Computed values

Task: estimate the SevenNet-l3i5 (machine-learned potential) result for K4Sn2Ge2As2SbP [#6] (2 + 2 superlattice).
Answer: bulk modulus K 20 GPa

Q: What does GGA-PBEsol give for ordered Sn0.5Ge0.5S2 [#17] (2 + 2 superlattice)?
A: The average high-frequency dielectric constant is 6.009 and the direction-averaged n(0) is 2.451.

Task: estimate the r²SCAN result for the Pd-Al-Sn compound Pd2AlSn [#14] (2 + 2 superlattice).
Answer: density ρ 8.579 g/cm³, mean nearest-neighbour (NN) spacing 2.563 Å, unit-cell parameter a 7.044 Å, b lattice parameter 6.567 Å, lattice parameter c 6.001 Å and angle between the a and c axes of the conventional cell 90.18 °

Q: What does PET-OMat-S (machine-learned potential) give for Y2AgMg [Fm-3m]?
A: The V/N is 26 Å³/atom.

Q: What does GGA-PBEsol give for calcium cadmium zinc selenide (Ca2CdZnSe4) [#25]?
A: The harmonic average of the effective mass of holes over crystal directions is 1.350 m₀.

Task: estimate the PBEsol+DMFT result for Co4Ag [R-3m].
Answer: largest local d moment surviving at long times in the paramagnet 0.971 μB, max. instantaneous d moment 1.667 μB and mass enhancement factor 2.550

Q: What does TASK give for a sheet of NbS2H (two layers, parallel, S over H)?
A: The EA is 4.1 eV.

Q: What does r²SCAN give for the Co-Pt-Cu compound CoPtCu [#12] (remark: doubtful: it includes the strain energy of another functional's geometry)?
A: The formation energy is 0.0 eV/atom.